Q: What does r2SCAN+rVV10 give for a gain peak (mostly the symmetric Si-H stretch of SiH3 bonded to Si) in the infrared difference spectrum (after less before, reacting groups only, field normal to the surface, 20 cm-1 line width) of the step Si2H6(g) → SiH3* + SiH3* (at two neighbouring top atoms (bare Si and bare Si)) on H-terminated Si(111) (apart from the reaction site) (A_cell = 1.2 nm²) (remark: the product may have lower forms)?
A: The harmonic wavenumber is 2200 cm-1.

Task: estimate the DFT-PBEsol result for the band of the bend of CH bonded to two C (mixed with the C-C stretch of CH bonded to two C; O-C stretch of CH3 bonded to O; the 3rd highest in wavenumber of 8 such; one mode per cell) at the reacting site after the step O-H* + SiPh(OMe)3 → O-SiPh(OMe)2* + MeOH on hydroxylated α-cristobalite SiO2(101) (single silanols, 4.9 OH/nm²) (A_cell = 1.6 nm²) (remark: such values missed their lab check in r2SCAN+rVV10; another conformer than in r2SCAN+rVV10; the product may have lower forms).
Answer: harmonic wavenumber 1070 cm-1

Task: estimate the DFT-PBEsol result for the band of the symmetric Mo-O stretch of O bonded to two Hf and Mo (one mode per cell) at the reacting site after the step O-H* + O-MoO2Cl* → (O)2MoO2* + HCl (earlier: MoO2Cl2 binds at O-H and loses Cl as HCl) on hydroxylated monoclinic HfO2(001) (bridging OH density 7.6 nm⁻²) (A_cell = 1.1 nm²) (remark: such values missed their lab check in r2SCAN+rVV10; the product may have lower forms).
Answer: harmonic wavenumber 675 cm-1

Q: What does DFT-PBEsol give for the band of the O-H stretch of weakly hydrogen-bonded OH bonded to three La (the higher in wavenumber of 2 such; 2 modes per cell) at the reacting site after the step O-H* + HfCl4 → O-HfCl3* + HCl on hydroxylated hexagonal La2O3(0001), with 10.0 OH per nm² (1.2 nm² cell) (remark: such values missed their lab check in r2SCAN+rVV10; one of several forms of this termination; the product may have lower forms)?
A: The harmonic wavenumber (intensity-weighted mean) is 3609 cm-1.

Q: What does DFT-PBEsol give for the band of the wag of NH2 bonded to Hf and Si (one mode per cell) at the reacting site before the step N-Hf(NH2)(NEtMe)2* + NH3 → N-Hf(NH2)2(NEtMe)* + HNEtMe (earlier: Hf(NEtMe)4 binds at N-H and loses NEtMe as HNEtMe, then NH3 replaces the grafted group's NEtMe with NH2, releasing HNEtMe) on (0001) surface of β-Si3N4 bearing 6.0 NH2 and 6.0 NH per square nanometer (A_cell = 1.5 nm²) (remark: such values missed their lab check in r2SCAN+rVV10)?
A: The harmonic wavenumber is 788 cm-1.

Q: What does HSE06 at r2SCAN's lattice give for interstitial N next to interstitial N in wurtzite GaN in P63mc (charge +1, C1 symmetry, local vibrational mode: the highest of 7, shared by the defect's N and N)?
A: The harmonic wavenumber is 1317 cm-1.

Q: What does rev-vdW-DF2 give for the band of the symmetric C-H stretch of CH3 bonded to Al (one mode per cell) at the reacting site before the step Cl* + AlMe2* → AlMe2Cl (earlier: AlMe2Cl monomer dissociates at its bond to Cl) on clean Ir(111) (A_cell = 1.0 nm²) (remark: such values missed their lab check in r2SCAN+rVV10)?
A: The harmonic wavenumber is 2930 cm-1.

Task: estimate the rev-vdW-DF2 result for the band of the bend of OH bonded to two Zn (mixed with the bend of OH bonded to Ga; the higher in wavenumber of 2 such; one mode per cell) at the reacting site after the step O-H* + O-ZnEt* → (O)2Zn* + C2H6 (earlier: ZnEt2 binds at O-H and loses Et as C2H6) on InGaZnO4 (amorphous, surface OH: 6.9 nm⁻²) (A_cell = 1.2 nm²) (remark: such values missed their lab check in r2SCAN+rVV10; one small patch, and a learned potential made the glass; the product may have lower forms).
Answer: harmonic wavenumber 922 cm-1